Simulation summary

Crystal  Symmetry  Method  Result
ordered W0.5Mo0.5  R-3m, no. 166  TPSS  density of states within about 0.2 eV of the Fermi level 0.749 states/eV per atom; mean Fermi velocity 6.878 10⁵ m/s
SiWO4  Cmmm, no. 65  DFT (LDA)  density of states within about 0.2 eV of the Fermi level 0.224 states/eV per atom